Simulation summary

MgO4Sc2 [Fd-3m, #227], neutral Mg vacancy, simulation box of 28 atoms by r2SCAN meta-GGA → total spin magnetic moment of the cell 2 μB, maximum site-projected spin moment 0.377 μB